Simulation summary

* rhombohedral Lu1 Na1 S2 in R-3m, r2SCAN-optimized structure: an optimally tuned hybrid with spin-orbit coupling calculated E_gap 4.00 eV
* 1T-ZrSe2 in P-3m1: HSE06+D3 (remark: the highest of several in any direction) ωLO(Γ) 282 cm⁻¹
* tetragonal F4 Li1 Lu1 in I4₁/a: GGA-PBEsol average volume per atom 11.4 Å³/atom
* tetragonal BiOI in P4/nmm: LAK (remark: without LO-TO splitting) maximum zone-center phonon frequency (no LO-TO splitting) 435 cm⁻¹